Calculated properties

Compound; Space group; Case; Theory; Nearest-neighbour Si–O distance, charge state +4 [Å]; Nearest-neighbour Si–O distance, charge state +2 [Å]
orthorhombic MgZnO2; Pmc21; interstitial silicon atom, atomically ordered alloy; r2SCAN; 1.63; 1.68